Computed values

compound, symmetry, method, remark, energy of formation [eV per atom]
IrRu2V3, "C2/m, monoclinic", HSE06, -, -0.38
Ga2PdAgTi2, "P-6m2, hexagonal", SCAN, -, -0.49
SrBa3Ge2Se8, "Pm, monoclinic", PBEsol, -, -1.35
Ag2LaSi2, P4/mmm, SCAN+rVV10, -, -0.44
monoclinic Cu2SiS3, -, r2SCAN-L, -, -0.52
Zn3Hg4CdS8, "P3m1, trigonal", LDA, -, -0.53
Al2Ga2PSb2As, "C2, monoclinic", r2SCAN-L, -, -0.38
Sb2OSTe, "C2/m, monoclinic", BEEF-vdW, -, -0.58
AlWSe2S2, "Cmmm, orthorhombic", SOGGA, -, -0.44
InCdRbI6, "P312, trigonal", PBEsol, -, -0.92
Hf4Si3GeS4, "I-42m, tetragonal", TM, doubtful: it includes the strain energy of another functional's geometry, -1.30
Pb2GeSi, "P3m1, trigonal", LDA, -, 0.33